- Mn6Ti5Ge7O30 (P-1): HSE06, on the structure from r2SCAN+U, of the electrons alone, at long wavelengths birefringence Δn 0.112
- Na8Li(CN2)3(N3)3 (Pm-3m): r2SCAN, of the electrons alone, at long wavelengths birefringence Δn 0.000, refractive index 1.601
- Rb2As3 (#69): r2SCAN, of the electrons alone, at long wavelengths birefringence Δn 0.410, refractive index 2.285
- Hg3MoO4 (P2/c): r2SCAN, of the electrons alone, at long wavelengths birefringence Δn 0.969, refractive index 2.454
- AgCuPa2N4 (P-6m2): HSE06, of the electrons alone, at long wavelengths birefringence Δn 0.261, refractive index 2.692
- SnLuCsS4 (#2): HSEsol, of the electrons alone, at long wavelengths birefringence Δn 0.409, refractive index 2.117
- Ti2ScNaO6 (#148): PBE0, of the electrons alone, at long wavelengths birefringence Δn 0.518, refractive index 1.876
- monoclinic yttrium oxytungstate: r2SCANh, of the electrons alone, at long wavelengths birefringence Δn 0.089, refractive index 2.068
- Ti2MnCu2O8 (#5): HSE06, on the structure from r2SCAN+U, of the electrons alone, at long wavelengths birefringence Δn 0.289, refractive index 2.305
- vanadium pentoxide (#43): r2SCAN, of the electrons alone, at long wavelengths birefringence Δn 0.299, refractive index 1.821; vs experiment: V2O5 (Pmmn): refractive index = 2.42
- Bi2O3 (P-421c): r2SCANh, of the electrons alone, at long wavelengths birefringence Δn 0.020, refractive index 2.315; vs experiment: Bi2O3 (P21/c): refractive index = 2.45 (at 589 nm)
- Ga2Al5P5S3 (Pmc21): r2SCANh, of the electrons alone, at long wavelengths birefringence Δn 0.110, refractive index 2.508